At the r2SCAN meta-GGA level, VMoB2 (space group Amm2) shows a vanadium 3d density of states at the Fermi energy per eV per vanadium atom of 0.99, a molybdenum 4d density of states at the Fermi energy per eV per molybdenum atom of 0.58 and a boron 2p density of states at the Fermi energy per eV per boron atom of 0.075.